Calculated properties

PBE+D3(BJ) gives P substituting for Se (next to 2 Pt and 1 V) in VPtSe2Te2 in Pm (1 in 8) a cell length a of 5.775 Å, a b lattice parameter of 3.721 Å, a unit-cell edge length c of 6.097 Å, a ⟨d_NN⟩ (dopant site, 3-fold coordination) of 2.440 Å and a volume change per atom of -0.517 %.
r2SCAN predicts that phosphorus incorporated on the arsenic sublattice (PAs) (site 1 of 2) in Pd2As in P31m (substituted fraction x = 1/9) has a cell length a of 6.648 Å, a unit-cell edge length c of 3.660 Å, a ⟨d_NN⟩ (dopant site, 9-fold coordination) of 2.603 Å and a volume change per atom of -0.636 %.